Calculated properties

compound & space group & theory & volume [Å³ per atom] \\
\hline
rhombohedral Be4GeSi2BC3N & #160 & r²SCAN & 8.9 \\